With DFT (PBEsol), we obtain for gold as a solute on the (111) face of Ni in Fm-3m, #225 (top-layer Au_Ni substitution midway between A steps, unreconstructed (557) vicinal with 12.0 Å wide terraces, 1 Au per 7.3 Å of step) (remark: converged only to about 0.04 eV) a ΔΦ relative to the clean surface of 0.03 eV. With DD-RSH-CAM, we obtain for hafnium substituting for molybdenum (HfMo) in 3R-MoS2 in R3m, #160 (remark: spin-orbit coupling matters here, and is left out; less sure for a partly filled d or f shell) a (1−/2−) level relative to the valence band maximum of 0.58 eV and a (1−/2−) level's depth below the conduction band minimum of 0.80 eV. Calculations on the initial uptake of bis(ethylcyclopentadienyl)ruthenium after the inhibitor aniline (100 Pa; a layer with a one-molecule gap in each cell wherever it stays) on Cu with native oxide, represented by Cu2O(100) bearing 5.6 bridging OH/nm², compared to SiOCH-like methylated a-SiO2 bearing 2.8 Si-CH3/nm² and 1.4 OH/nm² (precursor partial pressure 10 Pa) with transition-state theory on HSE06-D3(BJ)//r2SCAN+rVV10 (no better than guessing on published processes) (remark: r2SCAN+rVV10 missed its lab check on sticking probabilities; first steps on ideal surfaces, not a film's selectivity; one patch of a glass that a learned potential made; the slab may have a lower form; this approach missed its lab check on selectivity; uptake on SiOCH is rough; uptake on oxidised Cu is rough) yield an orders of magnitude in uptake-rate ratio, oxidized Cu over SiOCH, at 250 °C of 3.1 and an orders of magnitude in uptake-rate ratio, oxidized Cu over SiOCH, at 350 °C of 2.5. Calculations on gaseous AlCl2(OSiH3) with PBE0-D3(BJ) yield a d(Al-Cl), centre to ligand of 2.071 Å, a d(Al-O), centre to ligand of 1.659 Å, an IAO partial charge of the central Al atom of 1.21 e and a QTAIM atomic charge q(Al) at the central atom of 2.46 e. With ωB97M-V//r2SCAN+rVV10, we obtain for the reaction [C5H7O2]* + HfCp(OMe)3 → OMe* + [C5H7O2]Hf(C5H5)(OMe)2 (HfCp(OMe)3 = (cyclopentadienyl)trimethoxohafnium) at a full inhibitor layer of acetylacetone (enol) (bound by Hacac + NH2* → C5H7O2* + NH3; 3.4 per nm²) on amorphous Si3N4 film surface with NH2 and NH site densities of 4.3 and 4.3 nm⁻², respectively (1.16 nm² surface unit cell) (remark: not checked against measurements; from a constrained structure, not a true saddle; its edge-sharing tetrahedra may be unusually reactive; one patch of a glass that a learned potential made; the slab has a lower form) an ETS relative to the separated reactants of 3.34 eV and a reaction barrier from the adsorbed state of 4.27 eV. With rev-vdW-DF2, we obtain for Cl in place of one Rh atom 1.8 Å below the Rh(100) surface (remark: metastable, as the impurity lies over 1 eV lower away from the site) a z(Cl) − z(top atoms of clean surface) of -2.39 Å, a shift of Cl from its lattice site of 0.56 Å, a shortest d(Cl–Rh) of 2.38 Å, a q_Bader(Cl) of -0.31 e and a greatest distance moved by a host atom of 0.07 Å. With r2SCAN + T-matrix and Boltzmann transport, we obtain for N on As's site in cubic BAs in F-43m (charge -1, 1 unpaired electron, N relaxed off the site, no free-carrier scattering, 1e20 defects/cm³) (remark: this method missed its lab check on dopants that give free carriers; leaves out scattering by the defect's spin or reorientation) a κL reduction at room temperature of 90 % and an extra thermal resistivity at room temperature of 6.3 m K/kW. Calculations on the gas-phase ion-pair formation e⁻ + SeMe(NHMe) → Se(NHMe)⁺ + CH3⁻ + e⁻ with PBE0-D3(BJ)//ωB97X-D3(BJ) (remark: not checked against measurements) yield a thermodynamic threshold (T = 0 K) of 10.46 eV. Calculations on an O atom (bonded to 1 Ga and 2 Zn; 2.94 Å from the defect) at an O vacancy holding one H (charge +1; as H on metal; the missing O was bonded to 2 Ga and 1 Zn; nearest metals Ga at 1.8 Å, Ga at 1.9 Å, Zn at 2.6 Å, Zn at 3.0 Å and Zn at 3.2 Å) in amorphous InGaZnO4 of low density (5.24 g/cm³) with HSE06 on r2SCAN geometries (remark: such values missed their lab check; a learned potential made the glass) yield a ¹⁷O QCC (C_Q) of 3.52 MHz. Calculations on rutile-phase TiO2 containing 1 Bi and 1 Ta in place of Ti atoms per 8 formula units (lowest in energy of the arrangements tried, relaxed to σij = 0, Cm space group, indexed on the ideal rutile cell with a ≤ b) with DFT (PBEsol) (remark: the same calculation in PBEsol on the r2SCAN+rVV10 structure missed its lab check) yield an electronic dielectric constant along a of 6.30, an ε∞ along b of 6.30 and an optical permittivity ε∞ along c of 7.67. With HSE06-D3(BJ)//r2SCAN+rVV10, we obtain for the reaction Co(THF)2* + 2 Cl* → Co vacancy + CoCl2(THF)2(g) at a top Co atom (originally bonded to 5 Cl) on CoCl2(10-14) (1.49 nm² cell) (remark: not checked against measurements) a desorption energy (E_des) of the etch product of 2.26 eV. With PBEsol on rescaled r2SCAN geometries, we obtain for a neutral vacant boron site (VB) in TaB2 in P6/mmm, #191 (referenced to elemental B) (remark: not checked against measurements; the real crystal is probably full of vacancies, unlike this ideal one) a formation energy of -0.35 eV. With PBEsol (partly with r2SCAN force constants) + T-matrix and Boltzmann transport, we obtain for zinc substituting for silicon (ZnSi) in zinc-blende GeSi in F-43m, #216 (ordered approximant, net defect charge -2 e, 1×10²⁶ defects/m³, e-ph scattering omitted) (remark: the same calculation in r2SCAN missed its lab check on dopants that give free carriers; the real, disordered material conducts heat much less well) a LTC at room temperature with a 20 nm boundary MFP of 7.33 W/mK, a LTC at room temperature with a 100 nm boundary MFP of 15.0 W/mK and a LTC at room temperature with a 1000 nm boundary MFP of 28.1 W/mK. Calculations on ZnO (space group P63mc) doped with 2.6×10²¹ cm⁻³ Hf (6.25% of the Zn sublattice) (periodic dopants in the neutral charge state, lattice vectors of the r2SCAN-relaxed undoped host, spin-orbit effects omitted) with TASK on r2SCAN geometries (remark: the same calculation in HSE06 missed its lab check) yield an optical effective mass along the c axis (undoped host, rigid bands, same electron concentration) of 0.639 m_e and an optical effective mass normal to c of the undoped host at the same electron density in the rigid-band approximation of 0.683 m_e. With r2SCAN+rVV10, we obtain for MoOCl4 adsorbed at the hydroxylated (001) surface of anatase TiO2, with a terminal OH density of 4.7 nm⁻² (molecular adsorption, coverage 0.78 nm⁻²) (remark: the real surface's reconstruction is left out) a Bader charge on the adsorbate (net, positive for electron loss) of -0.03 e and an E_vac(after adsorption) − E_vac(before adsorption) of 0.32 eV. Calculations on the etch step *OH + *OH → *O + H2O(g) (H2O forming from OH and a neighbouring OH; once the site has reacted with 2 HBr) on clean m-ZrO2(-111) (surface unit cell of 1.33 nm²) with r2SCAN+rVV10 (remark: not checked against measurements; a higher saddle may lie on the way; the initial surface may have a lower form; the saddle covers only a later part of the step; the saddle covers only part of the step) yield a barrier for the reverse step, starting from the adsorbed products of 0.42 eV.